Simulation summary

orthorhombic SrGe2B2O8 [Pnma]
functional: DFT-r2SCAN
strongest infrared line: 827 cm-1
strongest infrared line's intensity: 1974 km/mol
total infrared intensity: 10250 km/mol
highest polar longitudinal frequency: 1138 cm-1

Rb2ZnBr4 [P21/c]
functional: r2SCAN+rVV10 and r2SCAN
strongest infrared line: 211 cm-1
strongest infrared line's intensity: 81.9 km/mol
total infrared intensity: 444 km/mol
highest polar longitudinal frequency: 243 cm-1

hexagonal NaSnP [P6_3mc]
functional: r2SCAN+rVV10 and r2SCAN
strongest infrared line: 272 cm-1
strongest infrared line's intensity: 603 km/mol
total infrared intensity: 872 km/mol
highest polar longitudinal frequency: 325 cm-1

CaN [C2/m]
functional: r2SCAN and HSE06
strongest infrared line: 344 cm-1
strongest infrared line's intensity: 514 km/mol
total infrared intensity: 1393 km/mol
highest polar longitudinal frequency: 523 cm-1

Ca2GaSbO6 [P21/c]
functional: DFT-r2SCAN
strongest infrared line: 395 cm-1
strongest infrared line's intensity: 832 km/mol
total infrared intensity: 7558 km/mol
highest polar longitudinal frequency: 744 cm-1

tetragonal CrSnRuO6 [P4_2nm]
functional: PBEsol+U
strongest infrared line: 481 cm-1
strongest infrared line's intensity: 3684 km/mol
total infrared intensity: 11043 km/mol
highest polar longitudinal frequency: 721 cm-1

orthorhombic LaPS [Pnma]
functional: DFT-r2SCAN
strongest infrared line: 223 cm-1
strongest infrared line's intensity: 339 km/mol
total infrared intensity: 1166 km/mol
highest polar longitudinal frequency: 385 cm-1

tetragonal BaSrCa2Sb2O [I4mm]
functional: r2SCAN+rVV10 and r2SCAN
strongest infrared line: 274 cm-1
strongest infrared line's intensity: 1581 km/mol
total infrared intensity: 3324 km/mol
highest polar longitudinal frequency: 342 cm-1

orthorhombic CaCu2O3 [Pmmn]
functional: PBEsol+U
strongest infrared line: 376 cm-1
strongest infrared line's intensity: 1425 km/mol
total infrared intensity: 3332 km/mol
highest polar longitudinal frequency: 647 cm-1

AgZnInSe3 [Cm]
functional: r2SCAN+rVV10 and r2SCAN
strongest infrared line: 209 cm-1
strongest infrared line's intensity: 237 km/mol
total infrared intensity: 939 km/mol
highest polar longitudinal frequency: 250 cm-1

hexagonal La3MnAlS7 [P6_3]
functional: r2SCAN and HSE06
strongest infrared line: 137 cm-1
strongest infrared line's intensity: 944 km/mol
total infrared intensity: 6371 km/mol
highest polar longitudinal frequency: 495 cm-1

otavite (CdCO3) [R-3c]
functional: DFT-r2SCAN
strongest infrared line: 1398 cm-1
strongest infrared line's intensity: 3283 km/mol
total infrared intensity: 3908 km/mol
highest polar longitudinal frequency: 1546 cm-1

orthorhombic Ca5Al2Si2N8 [Pbcn]
functional: DFT-r2SCAN
strongest infrared line: 850 cm-1
strongest infrared line's intensity: 1852 km/mol
total infrared intensity: 18229 km/mol
highest polar longitudinal frequency: 992 cm-1

MgMoO4·H2O [P-1]
functional: DFT-r2SCAN
strongest infrared line: 3650 cm-1
strongest infrared line's intensity: 845 km/mol
total infrared intensity: 6155 km/mol
highest polar longitudinal frequency: 3670 cm-1

orthorhombic MgCrBO4 [Pnma]
functional: r2SCAN+U and HSE06
strongest infrared line: 991 cm-1
strongest infrared line's intensity: 1093 km/mol
total infrared intensity: 5384 km/mol
highest polar longitudinal frequency: 1160 cm-1

monoclinic Ba2GeP2 [P2_1/c]
functional: r2SCAN+rVV10 and r2SCAN
strongest infrared line: 368 cm-1
strongest infrared line's intensity: 479 km/mol
total infrared intensity: 2074 km/mol
highest polar longitudinal frequency: 392 cm-1

Ag3AsS4 [I-42m]
functional: DFT-r2SCAN
strongest infrared line: 357 cm-1
strongest infrared line's intensity: 821 km/mol
total infrared intensity: 1672 km/mol
highest polar longitudinal frequency: 381 cm-1

monoclinic Sc2Zr2O7 [C2/m]
functional: DFT-r2SCAN
strongest infrared line: 488 cm-1
strongest infrared line's intensity: 2285 km/mol
total infrared intensity: 13085 km/mol
highest polar longitudinal frequency: 988 cm-1

Fe3O4 [Cmcm]
functional: r2SCAN+U and HSE06
strongest infrared line: 346 cm-1
strongest infrared line's intensity: 2126 km/mol
total infrared intensity: 6988 km/mol
highest polar longitudinal frequency: 638 cm-1

monoclinic Hg3ZrS2Cl6 [P2_1/c]
functional: r2SCAN+rVV10 and r2SCAN
strongest infrared line: 277 cm-1
strongest infrared line's intensity: 512 km/mol
total infrared intensity: 3022 km/mol
highest polar longitudinal frequency: 357 cm-1

monoclinic MgZn2Ti3O8 [C2/m]
functional: r2SCAN+U and HSE06
strongest infrared line: 298 cm-1
strongest infrared line's intensity: 1732 km/mol
total infrared intensity: 14458 km/mol
highest polar longitudinal frequency: 728 cm-1

Sr2Hf3S8 [C2/m]
functional: r2SCAN+rVV10 and r2SCAN
strongest infrared line: 165 cm-1
strongest infrared line's intensity: 2151 km/mol
total infrared intensity: 6945 km/mol
highest polar longitudinal frequency: 363 cm-1

Ca2MnHfO6 [P21/c]
functional: r2SCAN+U and HSE06
strongest infrared line: 550 cm-1
strongest infrared line's intensity: 1585 km/mol
total infrared intensity: 12767 km/mol
highest polar longitudinal frequency: 766 cm-1

Ag2Mg2TeO6 [C2/m]
functional: DFT-r2SCAN
strongest infrared line: 629 cm-1
strongest infrared line's intensity: 1327 km/mol
total infrared intensity: 5327 km/mol
highest polar longitudinal frequency: 736 cm-1

langasite-type Ca3Al3NbSi2O14
functional: DFT-r2SCAN
strongest infrared line: 715 cm-1
strongest infrared line's intensity: 2336 km/mol
total infrared intensity: 18328 km/mol
highest polar longitudinal frequency: 1053 cm-1

monoclinic KNaV2O6 [C2/c]
functional: DFT-r2SCAN
strongest infrared line: 665 cm-1
strongest infrared line's intensity: 3276 km/mol
total infrared intensity: 6793 km/mol
highest polar longitudinal frequency: 1018 cm-1

monoclinic SeS2 [C2]
functional: r2SCAN+rVV10 and r2SCAN
strongest infrared line: 314 cm-1
strongest infrared line's intensity: 15.3 km/mol
total infrared intensity: 27.4 km/mol
highest polar longitudinal frequency: 461 cm-1

double perovskite La2NiMnO6 [P2_1/c]
functional: r2SCAN+U and HSE06
strongest infrared line: 420 cm-1
strongest infrared line's intensity: 1245 km/mol
total infrared intensity: 9513 km/mol
highest polar longitudinal frequency: 685 cm-1

trigonal CsFe(SO4)2 [P-3]
functional: r2SCAN+U and HSE06
strongest infrared line: 1033 cm-1
strongest infrared line's intensity: 5875 km/mol
total infrared intensity: 10224 km/mol
highest polar longitudinal frequency: 1267 cm-1

wurtzite BeTe
functional: DFT-r2SCAN
strongest infrared line: 457 cm-1
strongest infrared line's intensity: 429 km/mol
total infrared intensity: 677 km/mol
highest polar longitudinal frequency: 495 cm-1

rhombohedral KSmSe2 [R-3m]
functional: r2SCAN+rVV10 and r2SCAN
strongest infrared line: 131 cm-1
strongest infrared line's intensity: 616 km/mol
total infrared intensity: 844 km/mol
highest polar longitudinal frequency: 208 cm-1

AsOF [Cc]
functional: r2SCAN+rVV10 and r2SCAN
strongest infrared line: 636 cm-1
strongest infrared line's intensity: 725 km/mol
total infrared intensity: 1518 km/mol
highest polar longitudinal frequency: 842 cm-1